First-principles data

tetragonal Ni6SnTe2 (space group I-4m2) was studied in r²SCAN, where its shear modulus μ equals 34 GPa and its modulus of elasticity in tension equals 93 GPa.
Within r2SCAN+rVV10, SrSnS3 (space group Pnma) is found to have a shear modulus μ of 33 GPa and a modulus of elasticity in tension of 83 GPa.
cubic Ca3SbN (space group Pm-3m) was studied in r2SCAN+rVV10, where its shear modulus μ equals 56 GPa and its modulus of elasticity in tension equals 130 GPa.
rhombohedral Ca3MgMnO6 (space group R-3c) was studied in r2SCAN+U, where its shear modulus μ equals 83 GPa and its modulus of elasticity in tension equals 207 GPa.
2H delafossite copper(I) chromite was studied in r²SCAN, where its shear modulus μ equals 60 GPa and its modulus of elasticity in tension equals 161 GPa.
Within r²SCAN, orthorhombic sodium magnesium trifluoride (NaMgF3) (space group Cmcm) is found to have a shear modulus μ of 39 GPa and a modulus of elasticity in tension of 98 GPa. Experiment gives NaMgF3 (orthorhombic perovskite, Pnma) a shear modulus of 46.7 GPa (single crystal, 298 K, isotropic average).
Cr2Rh2C (space group R-3m) was studied in r²SCAN, where its shear modulus μ equals 143 GPa and its modulus of elasticity in tension equals 357 GPa.
Ag5Se3 (space group P-1) was studied in r²SCAN, where its shear modulus μ equals 9 GPa and its modulus of elasticity in tension equals 26 GPa.
tetragonal In2SnS (space group I-42d) was studied in r2SCAN+rVV10, where its shear modulus μ equals 17 GPa and its modulus of elasticity in tension equals 46 GPa.
Within r²SCAN, MoMnAs2 (space group P21/m) is found to have a shear modulus μ of 68 GPa and a modulus of elasticity in tension of 168 GPa.
Within r²SCAN, cubic Nb3Ni3C (space group Fd-3m) is found to have a shear modulus μ of 110 GPa and a modulus of elasticity in tension of 282 GPa.
Within r²SCAN, NbP (space group I41md) is found to have a shear modulus μ of 117 GPa and a modulus of elasticity in tension of 292 GPa.
hexagonal Hf5Ge3 (space group P6_3/mcm) was studied in GGA-PBEsol, where its shear modulus μ equals 81 GPa and its modulus of elasticity in tension equals 204 GPa.
rhombohedral Ti2TaMo2 (space group R-3m) was studied in r2SCAN+rVV10, where its shear modulus μ equals 67 GPa and its modulus of elasticity in tension equals 180 GPa.
orthorhombic ZrFe4Ge2 (space group Pnnm) was studied in r²SCAN, where its shear modulus μ equals 66 GPa and its modulus of elasticity in tension equals 172 GPa.
Within r²SCAN, rhombohedral calcium zirconium borate (CaZr(BO3)2) (space group R-3) is found to have a shear modulus μ of 59 GPa and a modulus of elasticity in tension of 152 GPa.